First-principles data

## a single Ir adatom at a B step (with a triangular microfacet), with Ta in every second site of its edge, of Ir(111)
transition-state theory on RPBE with r²SCAN+rVV10's prefactor results
remark: the same calculation in r2SCAN+rVV10 missed its lab check on barriers; the added element's arrangement is assumed
single-path hop rate of a step-attached adatom along the step foot at 25 °C: 2.2e-05 s⁻¹
single-path hop rate of a step-attached adatom along the step foot at 100 °C: 0.053 s⁻¹
single-path hop rate of a step-attached adatom along the step foot at 250 °C: 380 s⁻¹
single-path hop rate of a step-attached adatom along the step foot at 400 °C: 52000 s⁻¹

## a single Cu adatom at a close-packed step, with W in every second site of its edge, of Cu(100)
transition-state theory on PBEsol results
remark: the same calculation in r2SCAN+rVV10 missed its lab check on barriers; the added element's arrangement is assumed
single-path hop rate of a step-attached adatom along the step foot at 25 °C: 1.6e+08 s⁻¹
single-path hop rate of a step-attached adatom along the step foot at 100 °C: 1.2e+09 s⁻¹
single-path hop rate of a step-attached adatom along the step foot at 250 °C: 1.2e+10 s⁻¹
single-path hop rate of a step-attached adatom along the step foot at 400 °C: 4.2e+10 s⁻¹

## single Cu atom adsorbed at the B step edge (triangular microfacet) of Rh(111)
transition-state theory on r²SCAN+rVV10 with PBEsol's prefactor results
remark: this method missed its lab check on barriers; the slab's magnetism may be an artefact
single-path hop rate of a step-attached adatom along the step foot at 25 °C: 16000 s⁻¹
single-path hop rate of a step-attached adatom along the step foot at 100 °C: 700000 s⁻¹
single-path hop rate of a step-attached adatom along the step foot at 250 °C: 5.2e+07 s⁻¹
single-path hop rate of a step-attached adatom along the step foot at 400 °C: 5.7e+08 s⁻¹

## single Mo adatom at a close-packed step on Mo(110) with Mg in every other edge site
transition-state theory on RPBE with r²SCAN+rVV10's prefactor results
remark: the same calculation in r2SCAN+rVV10 missed its lab check on barriers; the adatom is metastable, as it's lower once it enters or rearranges the surface; the added element's arrangement is assumed
single-path hop rate of a step-attached adatom along the step foot at 25 °C: 0.00059 s⁻¹
single-path hop rate of a step-attached adatom along the step foot at 100 °C: 0.76 s⁻¹
single-path hop rate of a step-attached adatom along the step foot at 250 °C: 2700 s⁻¹
single-path hop rate of a step-attached adatom along the step foot at 400 °C: 250000 s⁻¹

## a single Ni adatom at an A step (with a square microfacet) of Ru(0001)
transition-state theory on PBEsol results
remark: the same calculation in r2SCAN+rVV10 missed its lab check on barriers
single-path hop rate of a step-attached adatom along the step foot at 25 °C: 0.16 s⁻¹
single-path hop rate of a step-attached adatom along the step foot at 100 °C: 89 s⁻¹
single-path hop rate of a step-attached adatom along the step foot at 250 °C: 120000 s⁻¹
single-path hop rate of a step-attached adatom along the step foot at 400 °C: 6.3e+06 s⁻¹

## isolated platinum adatom at an A step on Pt(111)
transition-state theory on r²SCAN+rVV10 with PBEsol's prefactor results
remark: this method missed its lab check on barriers; the slab's magnetism may be an artefact
single-path hop rate of a step-attached adatom along the step foot at 25 °C: 0.0069 s⁻¹
single-path hop rate of a step-attached adatom along the step foot at 100 °C: 6.2 s⁻¹
single-path hop rate of a step-attached adatom along the step foot at 250 °C: 15000 s⁻¹
single-path hop rate of a step-attached adatom along the step foot at 400 °C: 1.1e+06 s⁻¹